DFT results

[ωB97M-V//ωB97X-D3(BJ)] gas-phase unimolecular decomposition of the SO2 cation to SO + O⁺ (remark: not checked against measurements): dissociation energy at 0 K = 6.94 eV
[ωB97M-V//ωB97X-D3(BJ)] gas-phase dissociation Ir(iPr-amd)(CO)⁻ → Ir(iPr-amd)⁻ (rearranged) + CO, iPr-amd: N,N'-diisopropylacetamidinato (remark: not checked against measurements; far from the other functionals; includes a large, rough spin-orbit shift; a ground state's spin is unsure): dissociation energy at 0 K = 3.41 eV
[ωB97M-V//ωB97X-D3(BJ)] gas-phase dissociation HfCp(OMe)⁻ → HfCp⁻ + OCH3 (remark: not checked against measurements): dissociation energy at 0 K = 5.23 eV
[ωB97M-V//ωB97X-D3(BJ)] dissociation of CH2OH⁻ into HOCH and H⁻ in the gas phase, parent molecule: hydroxymethyl radical (remark: not checked against measurements; the ion is at best metastable): dissociation energy at 0 K = 2.46 eV
[ωB97M-V//ωB97X-D3(BJ)] gas-phase dissociation Ta(NEt)Br3⁺ → TaBr3 + NEt⁺ (rearranged) (remark: not checked against measurements; a ground state's spin is unsure): dissociation energy at 0 K = 3.93 eV
[ωB97M-V//ωB97X-D3(BJ)] gas-phase dissociation Ru(CO)2(PMe3)⁺ → Ru(CO)(PMe3) + CO⁺ (remark: not checked against measurements; a ground state's spin is unsure): dissociation energy at 0 K = 9.92 eV
[ωB97M-V//ωB97X-D3(BJ)] the gas-phase dissociation Ta(NtBu)(NH2)3⁻ → Ta(NH2)3⁻ + NtBu (remark: not checked against measurements; the ion is at best metastable): dissociation energy at 0 K = 5.81 eV
[ωB97M-V//ωB97X-D3(BJ)] dissociation of gas-phase CuBr⁺ into Cu⁺ and Br (remark: not checked against measurements; includes a large, rough spin-orbit shift): dissociation energy at 0 K = 1.49 eV
[ωB97M-V//ωB97X-D3(BJ)] gas-phase dissociation Ni(vtms)(CO)2⁻ → Ni(CO)2⁻ + SiMe3(vinyl), vtms: vinyltrimethylsilane (remark: not checked against measurements; the double hybrid and the other functionals disagree): dissociation energy at 0 K = 1.39 eV
[ωB97M-V//ωB97X-D3(BJ)] gas-phase unimolecular decomposition of the CF3CHFCHF2 cation to CHF2CFCF3 + H⁺, parent molecule: 1,1,1,2,3,3-hexafluoropropane (remark: not checked against measurements): dissociation energy at 0 K = 6.00 eV
[ωB97M-V//ωB97X-D3(BJ)] fragmentation of gaseous HfCl2(NH3)⁺ to HfCl(NH3)⁺ and a neutral Cl atom (remark: not checked against measurements; spin-contaminated): dissociation energy at 0 K = 4.92 eV
[ωB97M-V//ωB97X-D3(BJ)] gas-phase dissociation Ru(C4H6)⁺ → Ru + 1,3-C4H6⁺, ligand: butadiene (remark: not checked against measurements; unsure, as CCSD(T) disagrees; an atom's spin-orbit lowering may be too small): dissociation energy at 0 K = 4.76 eV
[ωB97M-V//ωB97X-D3(BJ)] the gas-phase dissociation ReO2Me⁻ → ReO2 + CH3⁻ (remark: not checked against measurements): dissociation energy at 0 K = 5.59 eV
[ωB97M-V//ωB97X-D3(BJ)] gas-phase dissociation InCl3(NMe3)⁻ → InCl2(NMe3)⁻ + Cl (remark: not checked against measurements): dissociation energy at 0 K = 2.81 eV
[ωB97M-V//ωB97X-D3(BJ)] IrO⁻ + H dissociation channel of isolated Ir(O)H⁻ (remark: not checked against measurements): dissociation energy at 0 K = 3.15 eV
[ωB97M-V//ωB97X-D3(BJ)] fragmentation of gaseous AlH2(NH2)⁺ to AlH(NH2)⁺ and a neutral H atom (remark: not checked against measurements): dissociation energy at 0 K = 0.95 eV
[ωB97M-V//ωB97X-D3(BJ)] the gas-phase dissociation Rh(MeCp)(C4H6)⁺ → Rh(MeCp)⁺ + 1,3-C4H6, ligand: butadiene (remark: not checked against measurements): dissociation energy at 0 K = 2.77 eV
[ωB97M-V//ωB97X-D3(BJ)] SiBr3⁻ + Cl dissociation channel of isolated SiClBr3⁻ (remark: not checked against measurements): dissociation energy at 0 K = 2.49 eV
[ωB97M-V//ωB97X-D3(BJ)] gas-phase unimolecular decomposition of the PI2 cation to PI + I⁺ (remark: not checked against measurements): dissociation energy at 0 K = 4.17 eV
[ωB97M-V//ωB97X-D3(BJ)] the gas-phase dissociation CuCl(SMe2)⁻ (rearranged) → CuCl⁻ + Me2S (remark: not checked against measurements; the double hybrid and the other functionals disagree): dissociation energy at 0 K = 1.49 eV
[ωB97M-V//ωB97X-D3(BJ)] the gas-phase dissociation AlMe2(PH3)⁺ → AlMe(PH3) + CH3⁺ (remark: not checked against measurements): dissociation energy at 0 K = 6.65 eV
[ωB97M-V//ωB97X-D3(BJ)] dissociation of CHFBr⁻ into CHBr and F⁻ in the gas phase (remark: not checked against measurements; a ground state's spin is unsure): dissociation energy at 0 K = 2.87 eV
[ωB97M-V//ωB97X-D3(BJ)] gas-phase dissociation C5F10O⁻ → i-C3F7 + CF3CO⁻, parent molecule: perfluoro(3-methyl-2-butanone) (remark: not checked against measurements): dissociation energy at 0 K = 3.23 eV
[ωB97M-V//ωB97X-D3(BJ)] reaction HfF3(OH)⁺(g) → HfF3(g) + OH⁺(g) (remark: not checked against measurements): dissociation energy at 0 K = 6.78 eV